First-principles data

r2SCAN+rVV10 run on CoPtSe4 in P2/m, -3% uniaxial strain along [010] (remark: without LO-TO splitting) finished: highest zone-center phonon frequency = 285 cm-1